PBE0-D3(BJ)//ωB97X-D3(BJ) predicts that the gas-phase dissociative ionization e⁻ + InMe3(C2H4) → InMe2(C2H4) + CH3⁺ + 2 e⁻ (remark: not checked against measurements) has a thermochemical threshold Eth(0 K) of 12.47 eV.

LAK + Boltzmann transport with a constant mean free path predicts that NiAs-type PtBi (space group P63/mmc) (geometry optimized at the r²SCAN level) (remark: the same calculation in r2SCAN missed its lab check) has a low-field Hall coefficient R0 for H ∥ a at T = 295 K of -1.25 ×10⁻¹⁰ m³/C, a low-field ordinary Hall coefficient RH at 295 K for B ∥ c of -1.45 ×10⁻¹⁰ m³/C and an ordinary ⟨RH⟩ (295 K, B → 0, orientation average) of -1.32 ×10⁻¹⁰ m³/C.